Computed values

- C16 Zr₂Fe, (110) surface, outermost layer Zr, subsurface 2 Fe: DFT (r2SCAN) work function 3.51 eV
- La₃Ni₂P₂N₃ [I4/mmm], (101) surface, outermost layer La, subsurface N and La: DFT (r2SCAN) work function 2.20 eV
- HfZr3C4 [Pm-3m], (210) surface, ending in Zr2C2 over HfZrC2: DFT (r2SCAN) work function 3.53 eV
- PtHg₄ [Im-3m], (211) surface, outermost layer 2 Hg, subsurface PtHg₂: DFT (r2SCAN) work function 4.12 eV
- NbP [P-6m2], (10-10) surface, outermost layer P, subsurface Nb: DFT (r2SCAN) work function 5.57 eV
- MnCoAl₂ [P4/mmm], (001) surface, outermost layer MnCo, subsurface 2 Al: DFT (r2SCAN) work function 3.67 eV
- In₂Se [Pnnm], (100) surface, outermost layer In, subsurface Se and In: r²SCAN+rVV10 work function 4.28 eV
- Sc₃Mg₃Rh₂ [P-62m], (11-20) surface, outermost layer a half-occupied layer of Sc, subsurface Mg: DFT (r2SCAN) work function 3.39 eV
- LaMg₂ [P6₃/mmc], (0001) surface, outermost layer 3 Mg, subsurface La: DFT (r2SCAN) work function 3.78 eV
- Sc3Si5 [Fdd2], (031) surface, ending in 2 Si over 3 Sc: DFT (r2SCAN) work function 4.09 eV
- NiCuSb₂ [P-3m1], (10-10) surface, outermost layer Sb, subsurface NiCu: DFT (r2SCAN) work function 4.59 eV
- HoAu [Pm-3m], (100) surface, outermost layer a half-occupied layer of Au, subsurface Ho: DFT (r2SCAN) work function 4.13 eV
- Fe₂CoGe [F-43m], (111) surface, outermost layer Fe, subsurface Ge: DFT (r2SCAN) work function 3.61 eV
- hexagonal Laves phase WBe₂, (10-11) surface, outermost layer a half-occupied layer of W, subsurface 2 Be: DFT (r2SCAN) work function 4.44 eV
- TaRu₇ [P-6m2], (10-11) surface, outermost layer a half-occupied layer of Ru, subsurface 2 Ru and TaRu: DFT (r2SCAN) work function 4.49 eV
- Ta₃AlC [Cmcm], (130) surface, outermost layer Al, subsurface 3 Ta: DFT (r2SCAN) work function 4.55 eV
- layered perovskite Sr₂MoO₄ [I4/mmm], (101) surface, outermost layer Sr, subsurface O: DFT (r2SCAN) work function 2.62 eV
- NdNiC₂ [Amm2], (100) surface, outermost layer NiC₂, subsurface Nd: DFT (r2SCAN) work function 5.29 eV
- Ti3Mn2In [P4/mmm], (001) surface, ending in In over Ti: DFT (r2SCAN) work function 3.74 eV
- Sc₄GeS₃ [I4/mmm], (001) surface, outermost layer Sc₂GeS, subsurface Sc₂S₂: DFT (r2SCAN) work function 3.80 eV
- CaRh₂P₂ [I4/mmm], (101) surface, outermost layer P, subsurface Rh: DFT (r2SCAN) work function 4.64 eV
- Zr₂CuZn₃ [Pmm2], (102) surface, outermost layer CuZn, subsurface Zr: DFT (r2SCAN) work function 3.96 eV
- Zr₃CoNiPdAl₃ [P-6], (11-21) surface, outermost layer NiAl, subsurface Zr: DFT (r2SCAN) work function 4.28 eV
- CaRh₂Sn₂ [P4/nmm], (101) surface, outermost layer a half-occupied layer of Ca, subsurface RhSn: DFT (r2SCAN) work function 3.50 eV